First-principles data

orthorhombic InGa₂YSc₂N₆ (space group Amm2) was studied in PBEsol, where its volume equals 13 Å³/atom.